elpasolite Cs2LiLaCl6 (Fm-3m), +2.25% shear strain between [001] and [110] by r²SCAN => calculated smallest direct gap 5.186 eV
wurtzite MgS (P6_3mc) by DFT-LDA => calculated smallest direct gap 3.349 eV
orthorhombic K2NaGaAs2 (Ibam), biaxially strained by -1% in the (001) plane by PBE0@PBE => calculated smallest direct gap 2.344 eV
NaHZnSiO4 (P212121) by PBE+D3(BJ) => calculated smallest direct gap 3.604 eV